When SrCeInCl6 [P-31c, No. 163] is calculated with r²SCAN+U, the mean Bader effective charge QB of Sr is 1.64 e, the mean Bader effective charge QB of Ce is 2.10 e, the mean Bader effective charge QB of In is 0.85 e and the mean Bader effective charge QB of Cl is -0.76 e.

We ran r2SCAN meta-GGA on Mg3Au4Al [P4/mmm] and found that its mean Bader effective charge QB of Mg is 1.63 e, its mean Bader effective charge QB of Au is -1.63 e and its mean Bader effective charge QB of Al is 1.65 e.

When Y4HfP5 [I4/mmm, No. 139] is calculated with r2SCAN meta-GGA, the mean Bader effective charge QB of Y is 1.82 e, the mean Bader effective charge QB of Hf is 1.92 e and the mean Bader effective charge QB of P is -1.84 e.

When C10H8N4S [P3221, No. 154] is calculated with r²SCAN+rVV10, the mean Bader effective charge QB of C is 0.39 e, the mean Bader effective charge QB of H is 0.13 e, the mean Bader effective charge QB of N is -1.33 e and the mean Bader effective charge QB of S is 0.36 e.

When BaZn(CO3)2 [R-3] is calculated with r2SCAN meta-GGA, the mean Bader effective charge QB of Ba is 1.70 e, the mean Bader effective charge QB of Zn is 1.49 e, the mean Bader effective charge QB of C is 2.36 e and the mean Bader effective charge QB of O is -1.32 e.

When Mg3Rh2PdSn3 [P-62m] is calculated with r2SCAN meta-GGA, the mean Bader effective charge QB of Mg is 1.59 e, the mean Bader effective charge QB of Rh is -1.22 e, the mean Bader effective charge QB of Pd is -1.84 e and the mean Bader effective charge QB of Sn is -0.16 e.

When MgCd4O5 [I4/m] is calculated with r2SCAN meta-GGA, the mean Bader effective charge QB of Mg is 1.75 e, the mean Bader effective charge QB of Cd is 1.24 e and the mean Bader effective charge QB of O is -1.34 e.

When BaAgAuIn [R3m] is calculated with r2SCAN meta-GGA, the mean Bader effective charge QB of Ba is 1.31 e, the mean Bader effective charge QB of Ag is -0.46 e, the mean Bader effective charge QB of Au is -1.02 e and the mean Bader effective charge QB of In is 0.17 e.

When MgTe [P4/m] is calculated with r²SCAN+rVV10, the mean Bader effective charge QB of Mg is 1.61 e and the mean Bader effective charge QB of Te is -1.61 e.

When Mg3BN3 [P63/mmc, No. 194] is calculated with r2SCAN meta-GGA, the mean Bader effective charge QB of Mg is 1.69 e, the mean Bader effective charge QB of B is 2.16 e and the mean Bader effective charge QB of N is -2.41 e.

We ran r²SCAN+rVV10 on C16H15ClN2O6 [P-1] and found that its mean Bader effective charge QB of C is 0.28 e, its mean Bader effective charge QB of H is 0.17 e, its mean Bader effective charge QB of O is -0.98 e, its mean Bader effective charge QB of N is -0.47 e and its mean Bader effective charge QB of Cl is -0.18 e.

We ran r2SCAN meta-GGA on Pd2AgB [R3m, No. 160] and found that its mean Bader effective charge QB of Pd is -0.15 e, its mean Bader effective charge QB of Ag is 0.02 e and its mean Bader effective charge QB of B is 0.27 e.

We ran r2SCAN meta-GGA on Mg3Cu8Sn [R3m, No. 160] and found that its mean Bader effective charge QB of Mg is 1.58 e, its mean Bader effective charge QB of Cu is -0.57 e and its mean Bader effective charge QB of Sn is -0.18 e.

When Ba2MnAu3Sb4 [P-4m2, No. 115] is calculated with r²SCAN+rVV10, the mean Bader effective charge QB of Ba is 1.33 e, the mean Bader effective charge QB of Mn is 0.67 e, the mean Bader effective charge QB of Au is -0.78 e and the mean Bader effective charge QB of Sb is -0.25 e.

We ran r2SCAN meta-GGA on La2FeCo3 [Cmcm] and found that its mean Bader effective charge QB of La is 1.04 e, its mean Bader effective charge QB of Fe is -0.19 e and its mean Bader effective charge QB of Co is -0.63 e.

We ran r2SCAN meta-GGA on Hf6Os7Al16 [Fm-3m, No. 225] and found that its mean Bader effective charge QB of Hf is 1.40 e, its mean Bader effective charge QB of Os is -5.21 e and its mean Bader effective charge QB of Al is 1.76 e.

When V5CrAl2 [I4/mmm, No. 139] is calculated with r2SCAN meta-GGA, the mean Bader effective charge QB of V is 0.21 e, the mean Bader effective charge QB of Cr is -0.51 e and the mean Bader effective charge QB of Al is -0.28 e.

We ran r²SCAN+rVV10 on Cs2Pa2Se5 [Cmce, No. 64] and found that its mean Bader effective charge QB of Cs is 0.77 e, its mean Bader effective charge QB of Pa is 2.04 e and its mean Bader effective charge QB of Se is -1.12 e.

When GaSnS2 [I4/mcm, No. 140] is calculated with r2SCAN meta-GGA, the mean Bader effective charge QB of Ga is 1.28 e, the mean Bader effective charge QB of Sn is 0.63 e and the mean Bader effective charge QB of S is -0.95 e.

When Ga3SiCN3 [Pm, No. 6] is calculated with r2SCAN meta-GGA, the mean Bader effective charge QB of Ga is 1.59 e, the mean Bader effective charge QB of Si is 3.01 e, the mean Bader effective charge QB of C is -2.32 e and the mean Bader effective charge QB of N is -1.82 e.

We ran r²SCAN+rVV10 on C5H8N4O6 [P-1, No. 2] and found that its mean Bader effective charge QB of C is 0.93 e, its mean Bader effective charge QB of H is 0.49 e, its mean Bader effective charge QB of O is -0.91 e and its mean Bader effective charge QB of N is -0.76 e.

When TlBaNbSe4 [P21/m, No. 11] is calculated with r²SCAN+rVV10, the mean Bader effective charge QB of Tl is 0.63 e, the mean Bader effective charge QB of Ba is 1.47 e, the mean Bader effective charge QB of Nb is 1.66 e and the mean Bader effective charge QB of Se is -0.94 e.

We ran r²SCAN+rVV10 on Ba4SnTe5 [I4/mmm, No. 139] and found that its mean Bader effective charge QB of Ba is 1.40 e, its mean Bader effective charge QB of Sn is 0.75 e and its mean Bader effective charge QB of Te is -1.27 e.

When Ca3Co2Sn7 [Cmmm] is calculated with r2SCAN meta-GGA, the mean Bader effective charge QB of Ca is 1.37 e, the mean Bader effective charge QB of Co is -0.58 e and the mean Bader effective charge QB of Sn is -0.42 e.

When cubic CdMn7O12 is calculated with r²SCAN+U, the mean Bader effective charge QB of Cd is 1.39 e, the mean Bader effective charge QB of Mn is 1.85 e and the mean Bader effective charge QB of O is -1.20 e.

When BeGeSb2 [I-42d, No. 122] is calculated with r²SCAN+rVV10, the mean Bader effective charge QB of Be is 1.46 e, the mean Bader effective charge QB of Ge is -0.04 e and the mean Bader effective charge QB of Sb is -0.71 e.

We ran r2SCAN meta-GGA on Sr2Cu2TeSeF2 [P4mm, No. 99] and found that its mean Bader effective charge QB of Sr is 1.61 e, its mean Bader effective charge QB of Cu is 0.28 e, its mean Bader effective charge QB of Te is -0.96 e, its mean Bader effective charge QB of Se is -1.08 e and its mean Bader effective charge QB of F is -0.87 e.

We ran r2SCAN meta-GGA on Cu4Sn7S16 [R3m] and found that its mean Bader effective charge QB of Cu is 0.60 e, its mean Bader effective charge QB of Sn is 1.66 e and its mean Bader effective charge QB of S is -0.88 e.

We ran r²SCAN+rVV10 on CsAuAsS3 [C2/m, No. 12] and found that its mean Bader effective charge QB of Cs is 0.83 e, its mean Bader effective charge QB of Au is 0.11 e, its mean Bader effective charge QB of As is 0.91 e and its mean Bader effective charge QB of S is -0.62 e.

We ran r2SCAN meta-GGA on LaAgHg [P-6m2, No. 187] and found that its mean Bader effective charge QB of La is 1.45 e, its mean Bader effective charge QB of Ag is -0.60 e and its mean Bader effective charge QB of Hg is -0.86 e.

When Ni2AgGa2 [P4/mbm, No. 127] is calculated with r2SCAN meta-GGA, the mean Bader effective charge QB of Ni is -0.33 e, the mean Bader effective charge QB of Ag is -0.02 e and the mean Bader effective charge QB of Ga is 0.34 e.

When K3Ce2TiS6 [C2/m, No. 12] is calculated with r²SCAN+rVV10, the mean Bader effective charge QB of K is 0.80 e, the mean Bader effective charge QB of Ce is 1.86 e, the mean Bader effective charge QB of Ti is 1.75 e and the mean Bader effective charge QB of S is -1.31 e.